Simulation summary

Compound & Case & Functional & Remark & Energy of the final state relative to the neutral site alone and a free H atom [eV] \\
\hline
oxygen vacancy (V_O) close to the interface between amorphous SiO$_{2}$ and amorphous InGaZnO$_{4}$ (model 2) & 5.4 Å into the amorphous SiO2 from interface 1, total charge 0, reaction: Si-Si + a free H atom → Si• + H-Si, or a bridge of H & hybrid DFT (HSE06) & one path at one site in one model; not checked against measurements & -0.86 \\